## Y₂IrZn in Amm2
r2SCAN results
unscreened intraband plasma energy: 3.38 eV
lowest unscreened intraband plasma energy over electric-field directions: 2.88 eV
lowest bulk plasmon energy: 5.86 eV
−Re(ε)/Im(ε) at a wavelength of 633 nm: 0.22
solar absorptance α_s (opaque): 39 %
T_lum (film thickness 10 nm): 28 %

## BaMgPd in Pnma
r2SCAN results
unscreened intraband plasma energy: 3.22 eV
lowest unscreened intraband plasma energy over electric-field directions: 2.94 eV
lowest bulk plasmon energy: 6.92 eV
−Re(ε)/Im(ε) at a wavelength of 633 nm: 0.52
solar absorptance α_s (opaque): 41 %
T_lum (film thickness 10 nm): 41 %

## TiRh₅Zn₄ in P4/mmm
r2SCAN results
unscreened intraband plasma energy: 4.94 eV
lowest unscreened intraband plasma energy over electric-field directions: 4.15 eV
lowest bulk plasmon energy: 12.71 eV
solar absorptance α_s (opaque): 41 %
T_lum (film thickness 10 nm): 24 %
hyperbolic bandwidth: 0.00 eV

## CaAu11In in C2/m
r2SCAN results
unscreened intraband plasma energy: 5.32 eV
lowest unscreened intraband plasma energy over electric-field directions: 4.57 eV
−Re(ε)/Im(ε) at a wavelength of 633 nm: 1.3
solar absorptance α_s (opaque): 28 %
T_lum (film thickness 10 nm): 37 %
hyperbolic bandwidth: 0.00 eV

## TiRhAl in P63/mmc
r2SCAN results
unscreened intraband plasma energy: 3.70 eV
lowest unscreened intraband plasma energy over electric-field directions: 3.14 eV
lowest bulk plasmon energy: 17.51 eV
−Re(ε)/Im(ε) at a wavelength of 633 nm: 0.28
solar absorptance α_s (opaque): 37 %
T_lum (film thickness 10 nm): 22 %

## MgNi4As2 in P42/mnm
r2SCAN results
unscreened intraband plasma energy: 3.60 eV
lowest unscreened intraband plasma energy over electric-field directions: 3.24 eV
lowest bulk plasmon energy: 18.21 eV
−Re(ε)/Im(ε) at a wavelength of 633 nm: 0.25
solar absorptance α_s (opaque): 40 %
T_lum (film thickness 10 nm): 34 %

## BaPt₄Si₁₂ in Im3̄
r2SCAN results
unscreened intraband plasma energy: 3.93 eV
lowest bulk plasmon energy: 16.07 eV
−Re(ε)/Im(ε) at a wavelength of 633 nm: 0.21
solar absorptance α_s (opaque): 38 %
T_lum (film thickness 10 nm): 36 %
⟨ε_2^inter⟩ (800–2500 nm): 50

## ScZrRu in C2/m
r2SCAN results
unscreened intraband plasma energy: 3.61 eV
lowest unscreened intraband plasma energy over electric-field directions: 3.27 eV
lowest bulk plasmon energy: 12.94 eV
solar absorptance α_s (opaque): 41 %
T_lum (film thickness 10 nm): 23 %
hyperbolic bandwidth: 0.00 eV

## BaLaCu₂Sb₂ in P3̄m1
r2SCAN+rVV10 results
unscreened intraband plasma energy: 2.15 eV
lowest unscreened intraband plasma energy over electric-field directions: 0.47 eV
lowest bulk plasmon energy: 11.98 eV
solar absorptance α_s (opaque): 58 %
T_lum (film thickness 10 nm): 31 %
hyperbolic bandwidth: 0.05 eV

## Sc₄RuIr₃ in I4/mmm
r2SCAN results
unscreened intraband plasma energy: 5.39 eV
lowest bulk plasmon energy: 11.83 eV
−Re(ε)/Im(ε) at a wavelength of 633 nm: 0.60
solar absorptance α_s (opaque): 40 %
T_lum (film thickness 10 nm): 39 %
hyperbolic bandwidth: 0.00 eV

## La₆As₂Te₃S in C2/m
r2SCAN+rVV10 results
unscreened intraband plasma energy: 2.58 eV
lowest unscreened intraband plasma energy over electric-field directions: 2.13 eV
lowest bulk plasmon energy: 1.59 eV
width of the transparent window on the high-energy side of the plasmon: 0.00 eV
solar absorptance α_s (opaque): 60 %
T_lum (film thickness 10 nm): 67 %

## YAu₅ in F4̄3m
r2SCAN results
unscreened intraband plasma energy: 3.65 eV
−Re(ε)/Im(ε) at a wavelength of 633 nm: 0.14
solar absorptance α_s (opaque): 38 %
T_lum (film thickness 10 nm): 22 %
⟨ε_2^inter⟩ (800–2500 nm): 39

## KSrF₄ in I4₁/amd
r2SCAN results
unscreened intraband plasma energy: 1.54 eV
lowest unscreened intraband plasma energy over electric-field directions: 0.12 eV
lowest bulk plasmon energy: 2.78 eV
width of the transparent window on the high-energy side of the plasmon: 9.41 eV
solar absorptance α_s (opaque): 72 %
T_lum (film thickness 10 nm): 99 %

## Ti4AgSi4 in C2/m
r2SCAN results
unscreened intraband plasma energy: 2.66 eV
lowest unscreened intraband plasma energy over electric-field directions: 2.47 eV
lowest bulk plasmon energy: 17.80 eV
solar absorptance α_s (opaque): 46 %
T_lum (film thickness 10 nm): 27 %
hyperbolic bandwidth: 0.00 eV

## Ti₆Be₂₃ in Fm3̄m
r2SCAN results
unscreened intraband plasma energy: 2.53 eV
lowest bulk plasmon energy: 18.62 eV
solar absorptance α_s (opaque): 43 %
T_lum (film thickness 10 nm): 20 %
⟨ε_2^inter⟩ (800–2500 nm): 38

## VMoNiIr in Pmmm
r2SCAN results
unscreened intraband plasma energy: 5.85 eV
lowest unscreened intraband plasma energy over electric-field directions: 5.70 eV
lowest bulk plasmon energy: 12.70 eV
solar absorptance α_s (opaque): 33 %
T_lum (film thickness 10 nm): 9 %
hyperbolic bandwidth: 0.00 eV

## MAB phase manganese aluminum boride
r2SCAN results
unscreened intraband plasma energy: 3.83 eV
lowest unscreened intraband plasma energy over electric-field directions: 3.52 eV
lowest bulk plasmon energy: 23.19 eV
solar absorptance α_s (opaque): 48 %
T_lum (film thickness 10 nm): 31 %
hyperbolic bandwidth: 0.00 eV

## Sc₂NiCu₆ in C2/m
r2SCAN results
unscreened intraband plasma energy: 4.23 eV
lowest unscreened intraband plasma energy over electric-field directions: 3.65 eV
lowest bulk plasmon energy: 12.33 eV
−Re(ε)/Im(ε) at a wavelength of 633 nm: 0.13
solar absorptance α_s (opaque): 41 %
T_lum (film thickness 10 nm): 25 %

## TaV in P63/mmc
r2SCAN results
unscreened intraband plasma energy: 2.28 eV
lowest unscreened intraband plasma energy over electric-field directions: 2.10 eV
lowest bulk plasmon energy: 20.79 eV
solar absorptance α_s (opaque): 37 %
T_lum (film thickness 10 nm): 11 %
hyperbolic bandwidth: 0.00 eV

## A15 Ti₃Pd
r2SCAN results
unscreened intraband plasma energy: 3.14 eV
lowest unscreened intraband plasma energy over electric-field directions: 3.04 eV
lowest bulk plasmon energy: 10.22 eV
−Re(ε)/Im(ε) at a wavelength of 633 nm: 0.50
solar absorptance α_s (opaque): 36 %
T_lum (film thickness 10 nm): 24 %

## Y₃MgPd₈ in R3m
r2SCAN results
unscreened intraband plasma energy: 3.24 eV
lowest bulk plasmon energy: 9.02 eV
−Re(ε)/Im(ε) at a wavelength of 633 nm: 0.03
solar absorptance α_s (opaque): 39 %
T_lum (film thickness 10 nm): 21 %
hyperbolic bandwidth: 0.00 eV

## Nb₂PtGa in Pmmm
r2SCAN results
unscreened intraband plasma energy: 5.33 eV
lowest unscreened intraband plasma energy over electric-field directions: 3.88 eV
lowest bulk plasmon energy: 16.27 eV
solar absorptance α_s (opaque): 40 %
T_lum (film thickness 10 nm): 17 %
hyperbolic bandwidth: 0.00 eV

## Ca₂Pd₄P₃ in I4̄m2
r2SCAN results
unscreened intraband plasma energy: 3.35 eV
lowest unscreened intraband plasma energy over electric-field directions: 2.14 eV
−Re(ε)/Im(ε) at a wavelength of 633 nm: 0.06
solar absorptance α_s (opaque): 49 %
T_lum (film thickness 10 nm): 36 %
⟨ε_2^inter⟩ (800–2500 nm): 23

## Nb2VIr in P42/mmc
r2SCAN results
unscreened intraband plasma energy: 3.54 eV
lowest unscreened intraband plasma energy over electric-field directions: 2.89 eV
lowest bulk plasmon energy: 16.29 eV
−Re(ε)/Im(ε) at a wavelength of 633 nm: 0.12
solar absorptance α_s (opaque): 34 %
T_lum (film thickness 10 nm): 12 %